Calculated properties

Task: estimate the r2SCAN result for orthorhombic ordered Mg0.5Zn0.5As2(011) surface in P2221, no. 17.
Answer: γ_surf 0.61 J/m^2

Task: estimate the r2SCAN result for tetragonal Ca3Cu2Al2O5S2(001) surface in I4/mmm, no. 139.
Answer: γ_surf 1.05 J/m^2

Task: estimate the r2SCAN+rVV10 result for the (001) surface of HgAsO3I in P-1.
Answer: γ_surf 0.09 J/m^2

Q: What does r2SCAN give for orthorhombic BaSrGe(001) surface in Pnma, no. 62?
A: The γ_surf is 0.52 J/m^2.

Task: estimate the r2SCAN result for the (001) surface of V3Re2Os2Al in I4/mmm.
Answer: γ_surf 3.21 J/m^2

Task: estimate the PBEsol result for orthorhombic Ca2YNiGa3(001) surface in Imm2, no. 44 (NSP calculation).
Answer: γ_surf 0.52 J/m^2

Task: estimate the r2SCAN+rVV10 result for the (0001) surface of TlIn7N8 in P3m1.
Answer: γ_surf 1.95 J/m^2

Q: What does r2SCAN give for orthorhombic AgCdVO4(001) surface in Pnma, no. 62?
A: The γ_surf is 0.71 J/m^2.